Task: estimate the hybrid DFT (HSE06) result for a Si atom (bonded to 1 O at 1.69 Å and 3 Si at 2.36 to 2.42 Å; 2.8 Å from the defect's centre; 2.6 Å into the Si from the interface) at a regular Si-Si bond with added Cl (charge -1; 1.1 Å into the Si from the interface) in a stack of atomistic model 2 of SiO2 on the (001) surface of silicon (remark: one small model of the interface; the passivant doesn't stay bonded at the defect).
Answer: IAO partial charge on Si in the ground state 0.48 e